Compound, Space group, Theory, Remark, Enthalpy of formation [eV per atom]
Ag4SiGeS6, "Cm, no. 8", SevenNet-l3i5 (machine-learned potential), -, -0.28
ordered ZnTe0.75Se0.25, "Amm2, no. 38", BEEF-vdW, -, -0.47
Tl2SBr3Cl3, "Fmm2, no. 42", LAK, -, -0.69
Ba3SrCu2O4Se2, I4mm, DFT-LDA, doubtful: it includes the strain energy of another functional's geometry, -2.15
ordered Ba0.25Ca0.75Al2, "P3m1, no. 156", r²SCAN, -, -0.29
ordered Al0.25In0.75Te, "Pm-3m, no. 221", HSE, -, -0.28
Zr4MoAl3 intermetallic, "I4/mmm, no. 139", OFR2, -, -0.36
Hf4ZnCu, P4/mmm, HSE, -, -0.16